DFT results

According to HSE06, Br8 Na2 Pu1 U1 [P2/m] has a theoretical direct band gap of 1.72 eV.

At the HSE06 level, Se2 Sn1 Sr1 [Pmn2$_{1}$] shows a theoretical direct band gap of 1.00 eV, a theoretical fundamental gap including spin–orbit effects of 0.93 eV and a theoretical minimum vertical band gap in the presence of SOC of 0.95 eV.

At the r2SCAN+U level, BaMnNpO5 [C2/c] shows a theoretical direct band gap of 1.54 eV and a theoretical fundamental gap including spin–orbit effects of 1.21 eV.

At the HSE06 level, Fr3RbTe2O8 [P-3m1] shows a theoretical direct band gap of 4.75 eV, a theoretical fundamental gap including spin–orbit effects of 4.67 eV and a theoretical minimum vertical band gap in the presence of SOC of 4.67 eV.

At the GW (G0W0 from r2SCAN) level, BaBOF3 [P21/c] shows a theoretical direct band gap of 11.25 eV, a Z$_{VBM}$ of 0.82, a CBM quasiparticle weight Z of 0.89, a theoretical fundamental gap including spin–orbit effects of 11.09 eV and a theoretical minimum vertical band gap in the presence of SOC of 11.25 eV.

At the HSE06 level, C$_{5}$H$_{10}$N$_{2}$O$_{8}$Zn [P$\bar{1}$] shows a theoretical direct band gap of 5.11 eV and a theoretical fundamental gap including spin–orbit effects of 5.02 eV.

According to HSE06, Ba2 La2 O5 [Pnma] has a theoretical direct band gap of 3.92 eV and a theoretical fundamental gap including spin–orbit effects of 3.82 eV.

According to HSE06, Ac1 Dy2 Na3 Te6 [C2/m] (remark: 4f levels left out) has a theoretical direct band gap of 2.47 eV, a theoretical fundamental gap including spin–orbit effects of 1.72 eV and a theoretical minimum vertical band gap in the presence of SOC of 2.33 eV.

At the HSE06 level, N6 Na3 O12 Rh1 [R$\bar{3}$m] shows a theoretical direct band gap of 4.42 eV and a theoretical fundamental gap including spin–orbit effects of 4.40 eV.

At the HSE06 level, K3 Nd1 Tb2 Te6 [C2/m] (remark: 4f levels left out) shows a theoretical direct band gap of 2.52 eV, a theoretical fundamental gap including spin–orbit effects of 1.58 eV and a theoretical minimum vertical band gap in the presence of SOC of 2.39 eV.

According to HSE06, terlinguaite (Hg$_{2}$OCl) has a theoretical direct band gap of 3.19 eV, a theoretical fundamental gap including spin–orbit effects of 2.89 eV and a theoretical minimum vertical band gap in the presence of SOC of 3.19 eV.

According to HSE06, Br6 Cu1 Sb1 Tl1 [C2] has a theoretical direct band gap of 1.36 eV and a theoretical fundamental gap including spin–orbit effects of 1.24 eV.

According to r2SCAN+U+rVV10, Cl8 Cs2 Mn3 [C2/m] has a theoretical direct band gap of 4.15 eV.

According to HSE06, Br3 H2 I1 U2 [P3m1] has a theoretical direct band gap of 2.29 eV.

At the r2SCAN level, O8 Rb1 Rh1 S2 [C2/m] shows a theoretical direct band gap of 1.84 eV.

According to HSE06, C$_{14}$H$_{14}$O$_{3}$ [P$\bar{1}$] has a theoretical direct band gap of 2.84 eV and a theoretical fundamental gap including spin–orbit effects of 2.84 eV.